Simulation summary

| Compound | Space group | Theory | Result |
|---|---|---|---|
| chalcopyrite ZnSnAs2 | I-42d | r2SCAN+rVV10 | zinc 3d occupation number per atom 10; mean energy of the filled zinc 3d states measured from the valence band edge -7.03 eV; tin 5s occupation number per atom 1.3; mean energy of the filled tin 5s states measured from the valence band edge -8.15 eV; tin 5p occupation number per atom 2.2; arsenic 4s occupation number per atom 1.7 |
| SrCoCmSbO6 | Cm | r2SCAN+U | largest magnetic moment from the spin density integrated over an atomic sphere 6.43 Bohr magnetons |
| tavorite vanadium fluorophosphate | - | r2SCAN+U | stiffness coefficient c44 33.7 GPa; stiffness coefficient c55 113 GPa; stiffness coefficient c66 76.2 GPa; stiffness coefficient c15 -82.6 GPa; stiffness coefficient c25 -4.0 GPa; stiffness coefficient c35 -3.7 GPa |
| Sn3AgHf5 | P6_3/mcm | r²SCAN | ε″ (interband, 3 eV) 12; ε″ (interband, 5 eV) 12 |